Simulation summary

Q: What does rev-vdW-DF2 give for W2GeSiO8 (Pmmm) (+4.5% shear strain between [001] and [100])?
A: The density of states N(E) averaged over approximately E_F ± 0.4 eV is 0.319 states/eV per atom, the strain energy is 8.613 meV atom⁻¹ and the shear stress component is 6.026 GPa.